Calculated properties

Be$_3$Hg$_2$ZnSe$_6$ (#156) was studied in PBEsol (remark: doubtful: the gap is so narrow that the bands may be crossed or inverted), where its calculated minimum direct energy gap equals 0.026 eV.
Within MACE-MPA-0 (machine-learned potential), Sc$_4$FeRu$_3$ (#229) is found to have a speed of sound (shear waves, polycrystal) of 2.810 km s⁻¹ and a θ$_D$ from elastic constants of 368.8 K.
Within B1WC, ordered Mg$_{0.5}$Zn$_{0.5}$Se (#156) (-3% [0001] uniaxial strain) is found to have a calculated band gap of 2.51 eV.
Within PET-OMat-S (machine-learned potential), LaMn$_2$Si$_2$ (#139) is found to have a ΔH$_f$ of -0.57 eV/atom.
YGaAl$_3$N$_5$ (#44) ((100) biaxial strain, ε = +0.5%) was studied in HSE06, where its calculated minimum direct energy gap equals 3.255 eV.
NbNi (#123) (lattice parameters set to VNi values) was studied in HSE06 (remark: without LO-TO splitting), where its highest Γ-point phonon frequency equals 344 cm⁻¹.
Pd$_5$Hg (#65) (lattice parameters set to Pd$_5$Zn values) was studied in PBEsol, where its wavenumber of the lowest-lying optical phonon at the Brillouin zone centre (negative if imaginary) equals 119.7 cm⁻¹.
Within HSE06, V$_2$CSn (#166) is found to have a volume of 13.6 Å³/atom.
PrMn$_2$SiGe (#63) was studied in PBEsol, where its length of lattice vector b equals 10.39 Å.
NaYIn$_2$Br$_6$ (#146) was studied in r²SCAN (remark: without LO-TO splitting), where its highest Γ-point phonon frequency equals 188 cm⁻¹.
Within HSE06, Ag$_2$HgSnS$_2$Te$_2$ (#42) is found to have a volume of 29.3 Å³/atom.
InSeO3F (P2_1/m) was studied in r²SCAN+D3(BJ)-ATM, where its ΔH$_f$ equals -1.57 eV/atom.
RuTi$_2$ (#139) was studied in r²SCAN, where its average DOS within approximately ±0.2 eV of the Fermi level equals 0.973 states/eV per atom, its avg. Fermi velocity v$_F$ equals 3.041 10⁵ m/s, its G$_{VRH}$ equals 87.94 GPa, its aggregate Young's modulus Y (VRH) equals 225.9 GPa, its elastic stiffness coefficient c$_{11}$ equals 348.2 GPa and its elastic stiffness coefficient c$_{12}$ equals 88.95 GPa.
Within PBEsol+D3(BJ), ordered BaAl$_{0.5}$In$_{1.5}$O$_4$ (#143) is found to have a volume of 17.6 Å³/atom.
Within LDA, AgMg3Zn2 (Amm2) is found to have a volume of 17.1 Å³/atom.
Nb$_2$Mo$_4$IrPt (#47) was studied in PBEsol, where its volume equals 15.7 Å³/atom.